Crystal	Functional	Change in permanent dipole moment Δμ [D]
hBN with C on B(0,-1) B(1,-1) B(1,1) N(0,-2) N(0,0) N(1,0) at (−1, −1)% strain	r2SCAN Berry phase and orbital centroids	13.6